Simulation summary

Ti4Nb2C3N3 (Pm) by PET-OMAD-S (machine-learned potential) → B_0 261 GPa
trigonal ReSSe (P-3m1), sheet, 2-layer by optB88-vdW → workfunction 4.5 eV
NbMoB4 (P6/mmm), W substituting for Nb, 1 in 4 by rev-vdW-DF2 (remark: doubtful: it includes the strain energy of another functional's geometry) → ΔE_sub 1.9 eV
monoclinic Hf2WTiC4 (hafnium tungsten titanium carbide) (C2/m) by PBE → shortest interatomic distance 2.190 Å
orthorhombic intermetallic TaTiCo6Al4 (Pmm2) by PBE → average bond length from Ta to its 8 closest atoms 2.547 Å
orthorhombic ordered Mg0.125Zn0.875O (Amm2), Va_Zn[0] (site 2 of 4), 32-atom cell, μ_i = μ_i(pure element) by r2SCAN → E_form 6.1 eV
TiSn2S6 (C2/m) by LDA → formation energy -0.8 eV atom⁻¹
rhombohedral ordered In0.4Ga0.4Al0.2Sb (R3m), Ge_Al, site fraction 1/4 by PBE → calculated HOMO-LUMO gap 0.000 eV
orthorhombic intermetallic Zr2GaBi (Amm2) by PBEsol → density of states within about 0.2 eV of the Fermi energy 0.368 states/eV per atom, average Fermi velocity 3.654 10⁵ m/s
Ta2ZnSe5 (tantalum zinc selenide), sheet by PBE → density of states within about 0.4 eV of the Fermi energy 0.524 states/eV per atom
moncheite (PtTe2), Va_Pt[0], 27-atom host supercell, Pt-rich regime by PBE (remark: doubtful: it includes the strain energy of another functional's geometry) → E_form 1.5 eV
SnGeSi14 (P-42m), Sb substituting for Si (site 5 of 5), 1 in 28 by PBEsol → lattice parameter a 5.560 Å, lattice parameter c 11.03 Å, average distance from the impurity site to the 4 nearest atoms 2.588 Å, change in average atomic volume 1.370 %
orthorhombic BN (Fmm2), sheet, 3-layer by HSE03 → ionization energy 6.4 eV
chalcopyrite MgSiN2, (1 1 0) slab, 4.9 Å thick layer by PBEsol → conduction band minimum below the vacuum level 3.0 eV
trigonal PtSeS (P3m1), Va_Pt[0] (next to 6 S), supercell of 36 atoms by rev-vdW-DF2 → density of states within about 0.4 eV of the Fermi energy 0.354 states/eV per atom
tetragonal intermetallic PtGa2 (I4/mmm), Ge_Ga, biaxial ε_∥ = -0.8% on (001), doping level 1/16 by PBE → ΔE_sub 0.4 eV
monoclinic ordered Ta0.75Nb0.25N (Pm) by MACE-MPA-0 (machine-learned potential) → B_0 229 GPa
monoclinic TeSe5 (C2) by r2SCAN+D3(BJ) → polycrystalline transverse sound velocity 1.439 km/s, θ_D^el 156.4 K
fluorite-type NiSi2, As_Si, site fraction 1/16 by PBEsol → density of states within about 0.4 eV of the Fermi energy 0.292 states/eV per atom
rhombohedral intermetallic Y3Au4 (R-3), Va_Y[0], supercell of 28 atoms by PBEsol → density of states within about 0.4 eV of the Fermi energy 0.678 states/eV per atom
Ag3Zn3CdSn (Pmm2) by LDA → density of states within about 0.4 eV of the Fermi energy 0.291 states/eV per atom
orthorhombic MoReS4 (molybdenum rhenium sulfide) (Pmmn) by LDA (VWN) → density of states within about 0.4 eV of the Fermi energy 0.410 states/eV per atom
monoclinic InAl2N3 (indium aluminum nitride) (Cm), Va_N[0] (site 1 of 6), 36-atom cell, μ_i = μ_i(pure element) by WC (remark: doubtful: it includes the strain energy of another functional's geometry) → E_form 3.1 eV
trigonal In2GaTe2Se (P3m1) by PBEsol → density of states within about 0.4 eV of the Fermi energy 0.409 states/eV per atom
trigonal ordered Cd0.5Zn0.5Se0.5Te0.5 (P3m1), (11-20) slab, 6.5 Å thick layer by PBE+D3(BJ) → conduction band minimum below the vacuum level 3.6 eV
Li2AuAlAs2 (R3m), (11-20) surface, 6.4 Å film by PBEsol → conduction band minimum below the vacuum level 4.2 eV
rhombohedral Al3GaBAs5 (R3m) by PBEsol+D3 (remark: doubtful: it includes the strain energy of another functional's geometry) → energy of mixing ΔE_mix (reference states: Ga4BAs5 and Al4BAs5, both in space group R3m) 5.242 meV per atom
monoclinic SnZrF6 (tin zirconium fluoride) (P2/c), sheet, layer number N = 1 by LDA (remark: doubtful) → electron effective mass m* 3.66 m_0
orthorhombic CrGaS2Br2 (Pmm2), sheet, 2-layer by HSE06 → net magnetic moment μ 0.5 Bohr magnetons per atom
GaAl (R-3m), (10-10) surface, 5.0 Å film by PET-MAD-S 1.6 (machine-learned potential) → surface energy 0.6 J m-2
monoclinic ordered MoS1.5Te0.5 (Cm) by r2SCAN+D3(BJ) → average spacing between adjacent layers 6.533 Å
orthorhombic intermetallic LaZnPt4 (Cmmm) by PBEsol → cell volume per atom 18 Å³/atom